GLLB-SC gives In2AlP3 in P3m1 a calculated band-gap energy of 2.33 eV.
mBJ predicts that Zr2GeSiO8 in I-4 (remark: doubtful) has an electron effective mass of 2.80 m₀.